Calculated properties

LDA gives polar orthorhombic (Pca21) Hf0.5Zr0.5O2 with Sc on 6.25% of the cation sites and compensating vacancies on 1.56% of the O sites ((001) film at -1% biaxial strain, one quasi-random Hf15Zr15Sc2O63 cell, single domain, axis 1 the long one and 3 along the polarization as counted from fluorite) (remark: not checked against measurements) an elastic stiffness constant C$_{44}$ of 85 GPa, an elastic stiffness constant C$_{55}$ of 94 GPa and an elastic stiffness constant C$_{66}$ of 132 GPa.
r2SCAN+rVV10 predicts that Gd,Ce-codoped polar orthorhombic (Pca2_1) HfO$_2$ with Gd on 6.25% and Ce on 3.12% of the cation sites and compensating vacancies on 1.56% of the O sites (fully relaxed (zero stress), one Hf$_{29}$Gd$_2$CeO$_{63}$ SQS realization, single ferroelectric domain, Voigt axes 1 ∥ long lattice vector and 3 ∥ P counted from fluorite) (remark: not checked against measurements) has an elastic stiffness constant C$_{44}$ of 89 GPa, an elastic stiffness constant C$_{55}$ of 85 GPa and an elastic stiffness constant C$_{66}$ of 119 GPa.
LDA gives polar orthorhombic (Pca21) HfO2 with Co on 3.12% of the cation sites and compensating vacancies on 1.56% of the O sites (stress-free, one quasi-random Hf31CoO63 cell, single domain, axis 1 the long one and 3 along the polarization as counted from fluorite) (remark: not checked against measurements; the gap is narrow, which makes responses unsure) an elastic stiffness constant C$_{44}$ of 89 GPa, an elastic stiffness constant C$_{55}$ of 91 GPa and an elastic stiffness constant C$_{66}$ of 131 GPa.
HSE06 gives Pca2₁ HfO$_2$ with 3.12% Sc on cation sites and 1.56% F on anion sites (fully relaxed (zero stress), one Hf$_{31}$ScO$_{63}$F SQS realization, single ferroelectric domain, Voigt axes 1 ∥ long lattice vector and 3 ∥ P counted from fluorite) (remark: not checked against measurements) an elastic stiffness constant C$_{44}$ of 98 GPa, an elastic stiffness constant C$_{55}$ of 91 GPa and an elastic stiffness constant C$_{66}$ of 133 GPa.
HSE06 gives Gd,Ti-codoped polar orthorhombic (Pca2_1) ZrO$_2$ with Gd on 12.5% and Ti on 6.25% of the cation sites and compensating vacancies on 3.12% of the O sites (fully relaxed (zero stress), one Zr$_{26}$Gd$_4$Ti$_2$O$_{62}$ SQS realization, single ferroelectric domain, Voigt axes 1 ∥ long lattice vector and 3 ∥ P counted from fluorite) (remark: not checked against measurements; the polar phase is strongly distorted) an elastic stiffness constant C$_{44}$ of 72 GPa, an elastic stiffness constant C$_{55}$ of 61 GPa and an elastic stiffness constant C$_{66}$ of 81 GPa.
PBEsol gives Pca2₁ ZrO$_2$ with 6.25% Nb on cation sites and 3.12% N on anion sites (fully relaxed (zero stress), one Zr$_{30}$Nb$_2$O$_{62}$N$_2$ SQS realization, single ferroelectric domain, Voigt axes 1 ∥ long lattice vector and 3 ∥ P counted from fluorite) (remark: not checked against measurements) an elastic stiffness constant C$_{44}$ of 81 GPa, an elastic stiffness constant C$_{55}$ of 83 GPa and an elastic stiffness constant C$_{66}$ of 118 GPa.
PBEsol gives Si-substituted Pca2₁ HfO$_2$, 6.25% of cation sites ((001) layer strained biaxially by -1%, random alloy modelled by a single Hf$_{30}$Si$_2$O$_{64}$ SQS, no domain walls, long axis as 1 and polarization direction as 3, fluorite taken as the nonpolar reference) (remark: not checked against measurements) an elastic stiffness constant C$_{44}$ of 85 GPa, an elastic stiffness constant C$_{55}$ of 63 GPa and an elastic stiffness constant C$_{66}$ of 113 GPa.
HSE06 gives Gd,Ga-codoped polar orthorhombic (Pca2_1) ZrO$_2$ with Gd on 3.12% and Ga on 3.12% of the cation sites and compensating vacancies on 1.56% of the O sites (fully relaxed (zero stress), one Zr$_{30}$GdGaO$_{63}$ SQS realization, single ferroelectric domain, Voigt axes 1 ∥ long lattice vector and 3 ∥ P counted from fluorite) (remark: not checked against measurements) an elastic stiffness constant C$_{44}$ of 77 GPa, an elastic stiffness constant C$_{55}$ of 66 GPa and an elastic stiffness constant C$_{66}$ of 105 GPa.
r2SCAN predicts that polar o-ZrO$_2$ co-doped on the cation sublattice with Y (6.25%) and Nb (6.25%) (fully relaxed (zero stress), one Zr$_{28}$Y$_2$Nb$_2$O$_{64}$ SQS realization, single ferroelectric domain, Voigt axes 1 ∥ long lattice vector and 3 ∥ P counted from fluorite) (remark: not checked against measurements) has an elastic stiffness constant C$_{44}$ of 83 GPa, an elastic stiffness constant C$_{55}$ of 79 GPa and an elastic stiffness constant C$_{66}$ of 115 GPa.
r2SCAN gives Sn-substituted Pca2₁ Hf$_{0.5}$Zr$_{0.5}$O$_2$, 18.8% of cation sites (fully relaxed (zero stress), one Hf$_{13}$Zr$_{13}$Sn$_6$O$_{64}$ SQS realization, single ferroelectric domain, Voigt axes 1 ∥ long lattice vector and 3 ∥ P counted from fluorite) (remark: not checked against measurements) an elastic stiffness constant C$_{44}$ of 87 GPa, an elastic stiffness constant C$_{55}$ of 55 GPa and an elastic stiffness constant C$_{66}$ of 110 GPa.
HSE06 gives Te-substituted Pca2₁ ZrO$_2$, 3.12% of cation sites (fully relaxed (zero stress), one Zr$_{31}$TeO$_{64}$ SQS realization, single ferroelectric domain, Voigt axes 1 ∥ long lattice vector and 3 ∥ P counted from fluorite) (remark: not checked against measurements) an elastic stiffness constant C$_{44}$ of 89 GPa, an elastic stiffness constant C$_{55}$ of 83 GPa and an elastic stiffness constant C$_{66}$ of 117 GPa.
LDA gives polar Pca2₁ HfO$_2$ containing Gd on 12.5% of cation sites together with compensating O-site vacancies on 3.12% of O sites ((001) layer strained biaxially by 0%, random alloy modelled by a single Hf$_{28}$Gd$_4$O$_{62}$ SQS, no domain walls, long axis as 1 and polarization direction as 3, fluorite taken as the nonpolar reference) (remark: not checked against measurements) an elastic stiffness constant C$_{44}$ of 78 GPa, an elastic stiffness constant C$_{55}$ of 67 GPa and an elastic stiffness constant C$_{66}$ of 106 GPa.
HSE06 gives polar orthorhombic (Pca21) ZrO2 with La on 12.5% of the cation sites and F on 6.25% of the anion sites (stress-free, one quasi-random Zr28La4O60F4 cell, single domain, axis 1 the long one and 3 along the polarization as counted from fluorite) (remark: not checked against measurements) an elastic stiffness constant C$_{44}$ of 78 GPa, an elastic stiffness constant C$_{55}$ of 63 GPa and an elastic stiffness constant C$_{66}$ of 90 GPa.
LDA gives polar orthorhombic (Pca21) HfO2 with Pb on 9.38% of the cation sites and compensating vacancies on 4.69% of the O sites (stress-free, one quasi-random Hf29Pb3O61 cell, single domain, axis 1 the long one and 3 along the polarization as counted from fluorite) (remark: not checked against measurements) an elastic stiffness constant C$_{44}$ of 81 GPa, an elastic stiffness constant C$_{55}$ of 80 GPa and an elastic stiffness constant C$_{66}$ of 98 GPa.
r2SCAN+rVV10 gives Ge-substituted Pca2₁ ZrO$_2$, 6.25% of cation sites ((111) layer strained biaxially by -2%, random alloy modelled by a single Zr$_{30}$Ge$_2$O$_{64}$ SQS, no domain walls, long axis as 1 and polarization direction as 3, fluorite taken as the nonpolar reference) (remark: not checked against measurements) an elastic stiffness constant C$_{44}$ of 79 GPa, an elastic stiffness constant C$_{55}$ of 58 GPa and an elastic stiffness constant C$_{66}$ of 106 GPa.
r2SCAN+rVV10 gives polar orthorhombic (Pca21) ZrO2 with Y on 12.5% of the cation sites and compensating vacancies on 3.12% of the O sites, with the dopants filling adjacent cation planes in turn, normal to the polar phase's a axis (stress-free, Zr28Y4O62 cell, single domain, axis 1 the long one and 3 along the polarization as counted from fluorite) (remark: not checked against measurements; the polar phase is strongly distorted) an elastic stiffness constant C$_{44}$ of 63 GPa, an elastic stiffness constant C$_{55}$ of 62 GPa and an elastic stiffness constant C$_{66}$ of 88 GPa.